Crystal & Case & Method & Remark & Result \\
\hline
cubic BAs & N_{i} center, charge state -1 & DFT-PBEsol & from a small supercell, whose images affect the defect strongly; rough, as it relaxed to another structure than r2SCAN's; that move may be an artifact of one k-point; rough, as its distortion may be an artifact of one k-point & nearest-neighbor N–B distance 1.40 Å; nearest-neighbor N–As distance 1.74 Å; 2nd shortest N-As interatomic distance around N 2.30 Å; 2nd shortest N-B interatomic distance around N 2.51 Å \\
zinc-blende BP & N_{P} center, electrically neutral & DFT-HSE06 & - & radial distance R of the 4 nearest B atoms from N 1.70 Å; stretching force constant between nitrogen and each of its 4 nearest boron atoms 3.5 eV/Å² \\